DFT results

compound  space group  system  method  substitutional energy [eV]
4H-silicon carbide  P6_3mc, #186  Ga dopant on a Si site (site 1 of 2), site fraction 1/16  RPBE  2.5
Ga2InScO6  P-3m1, #164  Al dopant on a Ga site, site fraction 1/6  PBEsol  -2.8
SiGe  P3m1  B substituting for Si, 1 in 18  PET-OMat-S (machine-learned potential)  0.7
face-centered cubic iridium  -  substitutional Pt atom, site fraction 1/27  PET-OMat-S (machine-learned potential)  0.2
TaNbMo4P6  Cm  As substituting for P (site 2 of 3), 1 in 12  r2SCAN  0.9
AgAuTa6  Pm-3, #200  Pd dopant on an Ag site, site fraction 1/4  PBEsol  -1.6
ordered Sc0.6In0.4N  C2/m, #12  O dopant on a N site (site 1 of 3), site fraction 1/15  PBEsol  -2.2
TaSiC2  P3m1  In substituting for Si (site 2 of 3), 1 in 12  PBE  2.7